DFT results

With DFT-PBE, we obtain for Hg1 Mg2 O4 Zn1 in P4mm (P4mm order with 57% unlike pairs) an E − E(P4mm order, 29% unlike pairs) of -0.930 meV atom⁻¹.